Computed values

compound  theory  remark  electron barrier [eV]  hole barrier [eV]
I4/mmm NbGa₃(001)/C2/m As₂Te₃(001)  r²SCAN+rVV10 with HSE06 band edges  this method failed a lab check: a barrier's change between two metals on one substrate  -0.02  0.69
AuCu3 on CdSe(10-10)  r²SCAN with HSE06 band edges  this method failed its lab check  0.09  1.33
MgRh on AlGaN2(000-1)  r²SCAN with HSE06 band edges  this method failed its lab check  2.43  1.75
ScPd3 on 6H-SiC(0001)  r²SCAN with HSE06 band edges  this method failed its lab check  1.25  1.65